First-principles data

PET-OMat-S (machine-learned potential) predicts that Zn$_{5}$S$_{4}$Te (I-4m2) has an energy of formation of -0.71 eV per atom.
MACE-MPA-0 (machine-learned potential) gives zirconium orthogermanate (C2/m) an energy of formation of -2.59 eV per atom.
vdW-DF-C09 gives Li$_{4}$AlTaO$_{6}$ (Amm2) (remark: doubtful: it includes the strain energy of another functional's geometry) an energy of formation of -2.63 eV per atom.
MS2 gives Sr4Hf4Pb4BiAs (P1) (remark: doubtful: it includes the strain energy of another functional's geometry) an energy of formation of -0.36 eV per atom.